DFT results

ordered Sr3In0.5Ga0.5 (I4/mmm) | DFT-r2SCAN | strontium 4d density of states at the Fermi energy per eV per strontium atom: 0.57 | indium 5s density of states at the Fermi energy per eV per indium atom: 0.041 | indium 5p density of states at the Fermi energy per eV per indium atom: 0.58 | gallium 4s density of states at the Fermi energy per eV per gallium atom: 0.038 | gallium 4p density of states at the Fermi energy per eV per gallium atom: 0.69
Ag4Ni2La3 (C2/m) | DFT-r2SCAN | lanthanum 5d density of states at the Fermi energy per eV per lanthanum atom: 1.01 | lanthanum 4f density of states at the Fermi energy per eV per lanthanum atom: 0.10 | nickel 3d density of states at the Fermi energy per eV per nickel atom: 0.36 | silver 4d density of states at the Fermi energy per eV per silver atom: 0.038
AgZrMg2 (P4/mmm) | DFT-r2SCAN | zirconium 4d density of states at the Fermi energy per eV per zirconium atom: 1.14 | silver 4d density of states at the Fermi energy per eV per silver atom: 0.027
CrV4 (R-3m) | DFT-r2SCAN | vanadium 3d density of states at the Fermi energy per eV per vanadium atom: 1.03 | chromium 3d density of states at the Fermi energy per eV per chromium atom: 0.80
Ir4MgGe6 (I-42m) | DFT-r2SCAN | iridium 5d density of states at the Fermi energy per eV per iridium atom: 0.12 | germanium 4s density of states at the Fermi energy per eV per germanium atom: 0.017 | germanium 4p density of states at the Fermi energy per eV per germanium atom: 0.11
InPd2Mg2 (Immm) | DFT-r2SCAN | palladium 4d density of states at the Fermi energy per eV per palladium atom: 0.16 | indium 5s density of states at the Fermi energy per eV per indium atom: 0.071 | indium 5p density of states at the Fermi energy per eV per indium atom: 0.67
VHf3P4 (P3m1) | DFT-r2SCAN | hafnium 5d density of states at the Fermi energy per eV per hafnium atom: 0.40 | vanadium 3d density of states at the Fermi energy per eV per vanadium atom: 0.48 | phosphorus 3p density of states at the Fermi energy per eV per phosphorus atom: 0.070
AlAg2Sr2 (C2/m) | DFT-r2SCAN | strontium 4d density of states at the Fermi energy per eV per strontium atom: 0.65 | silver 4d density of states at the Fermi energy per eV per silver atom: 0.044 | aluminum 3p density of states at the Fermi energy per eV per aluminum atom: 0.87
Al4Pt4Ca3 (I-43m) | DFT-r2SCAN | calcium 3d density of states at the Fermi energy per eV per calcium atom: 0.27 | platinum 5d density of states at the Fermi energy per eV per platinum atom: 0.20 | aluminum 3p density of states at the Fermi energy per eV per aluminum atom: 0.64
CuLaCaGe (F-43m) | DFT-r2SCAN | calcium 3d density of states at the Fermi energy per eV per calcium atom: 0.16 | lanthanum 5d density of states at the Fermi energy per eV per lanthanum atom: 0.44 | lanthanum 4f density of states at the Fermi energy per eV per lanthanum atom: 0.085 | copper 3d density of states at the Fermi energy per eV per copper atom: 0.027 | germanium 4s density of states at the Fermi energy per eV per germanium atom: 0.028 | germanium 4p density of states at the Fermi energy per eV per germanium atom: 0.14
PdIr2V (Ama2) | DFT-r2SCAN | vanadium 3d density of states at the Fermi energy per eV per vanadium atom: 0.90 | iridium 5d density of states at the Fermi energy per eV per iridium atom: 0.57 | palladium 4d density of states at the Fermi energy per eV per palladium atom: 0.49
Ga4BeRh5 (P4/mmm) | DFT-r2SCAN | rhodium 4d density of states at the Fermi energy per eV per rhodium atom: 0.26 | gallium 4s density of states at the Fermi energy per eV per gallium atom: 0.038 | gallium 4p density of states at the Fermi energy per eV per gallium atom: 0.084
AlIn2Ag8 (C2/m) | DFT-r2SCAN | silver 4d density of states at the Fermi energy per eV per silver atom: 0.045 | indium 5s density of states at the Fermi energy per eV per indium atom: 0.072 | indium 5p density of states at the Fermi energy per eV per indium atom: 0.51 | aluminum 3p density of states at the Fermi energy per eV per aluminum atom: 0.50
Ir6NiV (Fmmm) | DFT-r2SCAN | vanadium 3d density of states at the Fermi energy per eV per vanadium atom: 1.01 | nickel 3d density of states at the Fermi energy per eV per nickel atom: 1.01 | iridium 5d density of states at the Fermi energy per eV per iridium atom: 0.78
GaNi4Sc (Cmmm) | DFT-r2SCAN | scandium 3d density of states at the Fermi energy per eV per scandium atom: 0.46 | nickel 3d density of states at the Fermi energy per eV per nickel atom: 0.51 | gallium 4s density of states at the Fermi energy per eV per gallium atom: 0.048 | gallium 4p density of states at the Fermi energy per eV per gallium atom: 0.23
LaInSb2 (P4/mmm) | r2SCAN+rVV10 | lanthanum 5d density of states at the Fermi energy per eV per lanthanum atom: 0.39 | lanthanum 4f density of states at the Fermi energy per eV per lanthanum atom: 0.18 | indium 5s density of states at the Fermi energy per eV per indium atom: 0.13 | indium 5p density of states at the Fermi energy per eV per indium atom: 0.26 | antimony 5s density of states at the Fermi energy per eV per antimony atom: 0.029 | antimony 5p density of states at the Fermi energy per eV per antimony atom: 0.47
Mn8N (P42/mnm) | DFT-r2SCAN | manganese 3d density of states at the Fermi energy per eV per manganese atom: 0.50 | nitrogen 2p density of states at the Fermi energy per eV per nitrogen atom: 0.074
ordered Hf0.5Zr1.5N (P-3m1) | DFT-r2SCAN | hafnium 5d density of states at the Fermi energy per eV per hafnium atom: 0.87 | zirconium 4d density of states at the Fermi energy per eV per zirconium atom: 0.84 | nitrogen 2p density of states at the Fermi energy per eV per nitrogen atom: 0.12
Ba3Pd2Ga3 (Cmcm) | DFT-r2SCAN | barium 5d density of states at the Fermi energy per eV per barium atom: 0.61 | palladium 4d density of states at the Fermi energy per eV per palladium atom: 0.23 | gallium 4s density of states at the Fermi energy per eV per gallium atom: 0.048 | gallium 4p density of states at the Fermi energy per eV per gallium atom: 0.84
Nb2V2GeSi (P4mm) | DFT-r2SCAN | niobium 4d density of states at the Fermi energy per eV per niobium atom: 0.64 | vanadium 3d density of states at the Fermi energy per eV per vanadium atom: 0.49 | germanium 4s density of states at the Fermi energy per eV per germanium atom: 0.003 | germanium 4p density of states at the Fermi energy per eV per germanium atom: 0.053 | silicon 3p density of states at the Fermi energy per eV per silicon atom: 0.058
L10 GaFeNi2 | DFT-r2SCAN | nickel 3d density of states at the Fermi energy per eV per nickel atom: 1.18 | iron 3d density of states at the Fermi energy per eV per iron atom: 1.42 | gallium 4s density of states at the Fermi energy per eV per gallium atom: 0.042 | gallium 4p density of states at the Fermi energy per eV per gallium atom: 0.33
Ni2Se3 (P-31c) | DFT-r2SCAN | nickel 3d density of states at the Fermi energy per eV per nickel atom: 0.41 | selenium 4p density of states at the Fermi energy per eV per selenium atom: 0.41
AlVPd2 (P4/mmm) | DFT-r2SCAN | palladium 4d density of states at the Fermi energy per eV per palladium atom: 0.27 | vanadium 3d density of states at the Fermi energy per eV per vanadium atom: 0.92 | aluminum 3p density of states at the Fermi energy per eV per aluminum atom: 0.19
Y6NiAl2 (P-62m) | DFT-r2SCAN | yttrium 4d density of states at the Fermi energy per eV per yttrium atom: 0.75 | nickel 3d density of states at the Fermi energy per eV per nickel atom: 0.26 | aluminum 3p density of states at the Fermi energy per eV per aluminum atom: 0.44
Zn3NiBa (Pm-3m) | DFT-r2SCAN | barium 5d density of states at the Fermi energy per eV per barium atom: 0.69 | nickel 3d density of states at the Fermi energy per eV per nickel atom: 0.30 | zinc 3d density of states at the Fermi energy per eV per zinc atom: 0.004
Ga2YbGe3 (Cmc21) | DFT-r2SCAN | ytterbium 5d density of states at the Fermi energy per eV per ytterbium atom: 0.14 | ytterbium 4f density of states at the Fermi energy per eV per ytterbium atom: 0.50 | gallium 4s density of states at the Fermi energy per eV per gallium atom: 0.008 | gallium 4p density of states at the Fermi energy per eV per gallium atom: 0.061 | germanium 4s density of states at the Fermi energy per eV per germanium atom: 0.015 | germanium 4p density of states at the Fermi energy per eV per germanium atom: 0.080
Sc2GeN (R-3m) | DFT-r2SCAN | scandium 3d density of states at the Fermi energy per eV per scandium atom: 0.40 | germanium 4s density of states at the Fermi energy per eV per germanium atom: 0.010 | germanium 4p density of states at the Fermi energy per eV per germanium atom: 0.18 | nitrogen 2p density of states at the Fermi energy per eV per nitrogen atom: 0.018
Tl2Na (I4/mmm) | DFT-r2SCAN | thallium 6s density of states at the Fermi energy per eV per thallium atom: 0.083 | thallium 6p density of states at the Fermi energy per eV per thallium atom: 0.40
Ti3Sb (Pm-3n) | DFT-r2SCAN | titanium 3d density of states at the Fermi energy per eV per titanium atom: 0.76 | antimony 5s density of states at the Fermi energy per eV per antimony atom: 0.004 | antimony 5p density of states at the Fermi energy per eV per antimony atom: 0.065
IrPd2Zn8 (Immm) | DFT-r2SCAN | iridium 5d density of states at the Fermi energy per eV per iridium atom: 0.53 | palladium 4d density of states at the Fermi energy per eV per palladium atom: 0.15 | zinc 3d density of states at the Fermi energy per eV per zinc atom: 0.007
Pt3Nd7 (P63mc) | DFT-r2SCAN | neodymium 5d density of states at the Fermi energy per eV per neodymium atom: 1.29 | platinum 5d density of states at the Fermi energy per eV per platinum atom: 0.16
RhPt2Te6 (P-31m) | r2SCAN+rVV10 | platinum 5d density of states at the Fermi energy per eV per platinum atom: 0.075 | rhodium 4d density of states at the Fermi energy per eV per rhodium atom: 0.11 | tellurium 5s density of states at the Fermi energy per eV per tellurium atom: 0.009 | tellurium 5p density of states at the Fermi energy per eV per tellurium atom: 0.19